AgScY2 (space group P4/mmm) / r2SCAN / Y–Ag nearest-neighbor distance: 3.13 Å / Y–Sc nearest-neighbor distance: 3.46 Å
CuCe2S4 (space group P21/m) / r2SCAN / Cu–S nearest-neighbor distance: 2.24 Å / Ce–S nearest-neighbor distance: 2.82 Å
IrMn4Hf5 (space group P4/mmm) / r2SCAN / Hf–Mn nearest-neighbor distance: 2.72 Å / Hf–Ir nearest-neighbor distance: 2.82 Å
Al4Rh3 (space group R-3m) / r2SCAN / Rh–Al nearest-neighbor distance: 2.50 Å